Calculated properties

hybrid DFT (HSE06) run on CdSnAsSb (space group R3m) finished: lowest optical phonon at the zone centre (negative if imaginary) = 39.79 cm⁻¹
DFT (r2SCAN) run on rhombohedral CaHfO3 (space group R-3) finished: lowest optical phonon at the zone centre (negative if imaginary) = 124.1 cm⁻¹, mean lattice thermal conductivity at 300 K = 9.965 W/(m K), lattice thermal conductivity across the c axis at 300 K = 11.03 W/(m K), lattice thermal conductivity along the c axis at 300 K = 7.841 W/(m K), mean lattice thermal conductivity at 300 K with a single isotope of each element = 10.02 W/(m K)
DFT-PBEsol run on orthorhombic ZrV2Mo3 (space group Cmmm) finished: lowest optical phonon at the zone centre (negative if imaginary) = 138.9 cm⁻¹, electron-phonon coupling constant λ = 0.604, electrons' mean free path at 300 K = 5.192 nm
DFT-PBEsol run on MnSn2 (space group P4/mmm) (remark: not the ground state) finished: lowest optical phonon at the zone centre (negative if imaginary) = 64.62 cm⁻¹
optB88-vdW run on tetragonal LiMg2NTe (space group P4/mmm) finished: lowest optical phonon at the zone centre (negative if imaginary) = 139.4 cm⁻¹
SevenNet-l3i5+D3(BJ) (machine-learned potential) run on tetragonal ordered Ba0.25Ca0.75O (space group P4/mmm) finished: lowest optical phonon at the zone centre (negative if imaginary) = -170.3 cm⁻¹
r²SCAN+D3(BJ)-ATM run on tetragonal LaBi2O4Br (space group P4/mmm) finished: lowest optical phonon at the zone centre (negative if imaginary) = 54.30 cm⁻¹, mean electronic relative permittivity = 5.505, long-wavelength refractive index (mean over directions) = 2.346, birefringence (extraordinary less ordinary index) = -0.208
PET-OMat-S (machine-learned potential) run on hexagonal ZrNi2Hg3 (space group P6/mmm) finished: lowest optical phonon at the zone centre (negative if imaginary) = -60.37 cm⁻¹
SevenNet-l3i5 (machine-learned potential) run on orthorhombic AlAsO4 (space group Cmmm) finished: lowest optical phonon at the zone centre (negative if imaginary) = 179.1 cm⁻¹
DFT-PBEsol run on tetragonal Pd3Au (space group I4/mmm), -1.5% biaxial strain in the (100) plane finished: lowest optical phonon at the zone centre (negative if imaginary) = 133.5 cm⁻¹
DFT-PBEsol run on tetragonal Na2ZnSnS4 (space group I-42m) finished: lowest optical phonon at the zone centre (negative if imaginary) = 71.93 cm⁻¹, mean electronic relative permittivity = 4.730, long-wavelength refractive index (mean over directions) = 2.175
MACE-MPA-0 (machine-learned potential) run on trigonal Cu2Pt3 (space group P-3m1) finished: lowest optical phonon at the zone centre (negative if imaginary) = 76.49 cm⁻¹